| formula | symmetry | method | remark | energy of mixing from LiO and NaO in the P42/mnm structure [meV/atom] |
|---|---|---|---|---|
| orthorhombic ordered Na0.5Li0.5O | Cmmm | r2SCAN | doubtful: the cell and its end members may not have kept one structure | 21.04 |